| formula | space group | method | formation enthalpy [eV/atom] |
|---|---|---|---|
| Mo₅W₄Ta | #123 | PET-MAD-S 1.6 (machine-learned potential) | -0.05 |
| In₅La₃ | #63 | PET-OMat-S (machine-learned potential) | -0.56 |
| SnPbCdZnK₄ | #8 | PET-OMAD-S (machine-learned potential) | -0.16 |
| Ir₆TiMg₅ | #71 | PET-OMAD-S (machine-learned potential) | -0.41 |